First-principles data

Q: What does r2SCAN meta-GGA give for La2Sc3Ga4 (P21/c)?
A: The La 5d orbital occupancy per atom is 2.2, the lanthanum 5d band centre (filled states only, Fermi level at zero) is -1.65 eV, the La 4f orbital occupancy per atom is 0.1, the lanthanum 4f band centre (filled states only, Fermi level at zero) is -0.94 eV, the Sc 3d orbital occupancy per atom is 1.6 and the scandium 3d band centre (filled states only, Fermi level at zero) is -1.18 eV.

Q: What does r2SCAN+U give for orthorhombic Sr4Fe4O11 (Pnnm)?
A: The Fe 3d orbital occupancy per atom is 5.7, the DOS-weighted average of E − E_VBM over occupied Fe 3d states is -5.83 eV, the O 2p orbital occupancy per atom is 5.2 and the DOS-weighted average of E − E_VBM over occupied O 2p states is -2.68 eV.

Q: What does r2SCAN+rVV10 give for monoclinic C18H14Cl2N2Pd (C2/c)?
A: The N 2p orbital occupancy per atom is 3.5, the DOS-weighted average of E − E_VBM over occupied N 2p states is -5.44 eV, the H 1s orbital occupancy per atom is 0.7, the DOS-weighted average of E − E_VBM over occupied H 1s states is -6.02 eV, the Pd 4d orbital occupancy per atom is 8.7 and the DOS-weighted average of E − E_VBM over occupied Pd 4d states is -1.59 eV.

Task: estimate the r2SCAN+U result for triclinic KNp3O9 (P1).
Answer: O 2p orbital occupancy per atom 4.5 and DOS-weighted average of E − E_VBM over occupied O 2p states -2.94 eV

Q: What does r2SCAN meta-GGA give for monoclinic Ca3IrC4 (C2/m)?
A: The Ir 5d orbital occupancy per atom is 8.2, the iridium 5d band centre (filled states only, Fermi level at zero) is -2.80 eV, the C 2p orbital occupancy per atom is 3.4 and the carbon 2p band centre (filled states only, Fermi level at zero) is -5.13 eV.

Q: What does r2SCAN+rVV10 give for monoclinic Rb3PaNp2Se6 (C2/m)?
A: The Rb 4p orbital occupancy per atom is 6.0, the rubidium 4p band centre (filled states only, Fermi level at zero) is -12.73 eV, the Pa 6d orbital occupancy per atom is 2.3, the Pa 5f orbital occupancy per atom is 1.9, the protactinium 5f band centre (filled states only, Fermi level at zero) is -1.17 eV and the Np 6d orbital occupancy per atom is 2.0.

Task: estimate the r2SCAN meta-GGA result for Pd2PtSe4 (Imma).
Answer: Pd 4d orbital occupancy per atom 9.0, palladium 4d band centre (filled states only, Fermi level at zero) -3.38 eV, Pt 5d orbital occupancy per atom 8.5, platinum 5d band centre (filled states only, Fermi level at zero) -4.36 eV, Se 4p orbital occupancy per atom 4.3 and selenium 4p band centre (filled states only, Fermi level at zero) -4.15 eV

Task: estimate the r2SCAN meta-GGA result for cubic NiRhZnAl (F-43m).
Answer: Ni 3d orbital occupancy per atom 9.0, nickel 3d band centre (filled states only, Fermi level at zero) -2.19 eV, Rh 4d orbital occupancy per atom 8.7, rhodium 4d band centre (filled states only, Fermi level at zero) -3.19 eV, Zn 3d orbital occupancy per atom 9.9 and zinc 3d band centre (filled states only, Fermi level at zero) -7.67 eV

Q: What does r2SCAN+rVV10 give for monoclinic Sr2EuI6 (C2/m)?
A: The Eu 5d orbital occupancy per atom is 1.3, the Eu 4f orbital occupancy per atom is 7.0, the DOS-weighted average of E − E_VBM over occupied Eu 4f states is -0.07 eV, the I 5p orbital occupancy per atom is 5.6 and the DOS-weighted average of E − E_VBM over occupied I 5p states is -3.71 eV.

Q: What does r2SCAN meta-GGA give for monoclinic Sn2(PO4)2(SO4) (Cc)?
A: The S 3p orbital occupancy per atom is 1.2, the DOS-weighted average of E − E_VBM over occupied S 3p states is -6.95 eV, the O 2p orbital occupancy per atom is 5.0 and the DOS-weighted average of E − E_VBM over occupied O 2p states is -2.89 eV.

Q: What does r2SCAN+rVV10 give for triclinic C8H20I4N4Zn (P-1)?
A: The C 2p orbital occupancy per atom is 2.9, the DOS-weighted average of E − E_VBM over occupied C 2p states is -5.58 eV, the I 5p orbital occupancy per atom is 5.3 and the DOS-weighted average of E − E_VBM over occupied I 5p states is -1.18 eV.

Task: estimate the r2SCAN+U result for Cs2WBrF6 (C2/m).
Answer: Cs 5p orbital occupancy per atom 6.0, DOS-weighted average of E − E_VBM over occupied Cs 5p states -6.97 eV, W 5d orbital occupancy per atom 2.9, DOS-weighted average of E − E_VBM over occupied W 5d states -5.92 eV, Br 4p orbital occupancy per atom 5.8 and DOS-weighted average of E − E_VBM over occupied Br 4p states -0.35 eV